{"formula": "W2B(001) (I4/mcm)/Mo2B(001) (I4/mcm) interface", "xc": "r2SCAN+rVV10", "work of separation [J/m²]": 7.11, "shortest distance across [Å]": 2.16, "contact potential [eV]": 0.000791}
{"formula": "Ar(100) (Fm-3m)/Sr2Sn(100) (Pnma) interface", "xc": "r2SCAN+rVV10", "work of separation [J/m²]": 0.0976, "shortest distance across [Å]": 3.31, "interface dipole [eV]": -0.518}
{"formula": "Al0.125Ga0.875As0.5Sb0.5/InAlAs (43.75% In) heterostructure, pseudomorphic on InP(001)", "xc": "HSE06 with spin–orbit coupling", "hole barrier from the first layer into the second [eV]": 0.628, "calculated second layer's gap [eV]": 1.53}
{"formula": "Fm-3m TaN(100) on Pnma YF3(010)", "xc": "r2SCAN+rVV10", "remark": "this method failed a lab check: work of separation", "work of separation [J/m²]": 0.687}
{"formula": "NbN(10-12) (P-6m2)/CaS(100) (Fm-3m) interface, coincidence cell 2", "xc": "r2SCAN+rVV10", "remark": "this method failed a lab check: work of separation", "work of separation [J/m²]": 1.67}
{"formula": "Nb4O5(100) (P42/nmc)/NaCl(110) (Fm-3m) interface", "xc": "r2SCAN+rVV10", "shortest distance across [Å]": 2.10, "interface dipole [eV]": 1.88}
{"formula": "NbN(10-10) (P-6m2)/Pt6Si5(001) (P21/m) interface", "xc": "r2SCAN+rVV10", "work of separation [J/m²]": 2.24, "shortest distance across [Å]": 1.79, "contact potential [eV]": 0.228}
{"formula": "SnIn2Pt3", "sg": "P6/mmm", "case": "(10-13) face", "xc": "r²SCAN", "surface energy [J/m²]": 0.94}
{"formula": "Nb3Te4(11-20) (P63/m)/MoO3(100) (Pnma) interface", "xc": "r2SCAN+rVV10", "remark": "this method failed a lab check: work of separation", "work of separation [J/m²]": 0.762}
{"formula": "Al0.8Hf0.2O0.97N0.42/4H-SiC", "xc": "r2SCAN with hybrid band edges", "remark": "a learned potential made the glass; this method failed a lab check: barrier for electrons", "electron barrier [eV]": 0.880}
{"formula": "Al2O3(01-12) (R-3c)/NiWO4(010) (P2/c) interface", "xc": "r2SCAN+rVV10", "work of separation [J/m²]": 1.91, "shortest distance across [Å]": 1.92, "interface dipole [eV]": 0.976}
{"formula": "In2Se3-oct on GeS", "xc": "r2SCAN+rVV10 with HSE06 band edges", "remark": "unreliable, as it has next to no gap; this method failed a lab check: barrier for holes", "hole barrier from the lower sheet into the upper [eV]": 1.14}
{"formula": "P63mc ZnO(11-20) on F-43m ZnS(100)", "xc": "r2SCAN+rVV10", "work of separation [J/m²]": 1.41, "shortest distance across [Å]": 1.92, "interface dipole [eV]": 0.408}
{"formula": "BaNb4O6(001) (P4/mmm)/Bi(01-15) (R-3m) interface, coincidence cell 2", "xc": "r2SCAN+rVV10", "work of separation [J/m²]": 0.593, "shortest distance across [Å]": 2.95, "contact potential [eV]": -0.882}
{"formula": "Tb on BAs(001)", "xc": "r2SCAN with HSE06 band edges", "remark": "this method failed a lab check: a barrier's change between two contacts on one III–V crystal; this method failed a lab check: a barrier's change between two nitrides or other such compounds on Si or Ge; 4f levels left out", "electron barrier [eV]": 0.917, "hole barrier [eV]": 0.844}
{"formula": "ZnSe(110) (F-43m)/SrAu2O4(110) (I41/a) interface", "xc": "r2SCAN+rVV10", "work of separation [J/m²]": 1.36, "shortest distance across [Å]": 1.81, "interface dipole [eV]": 0.870}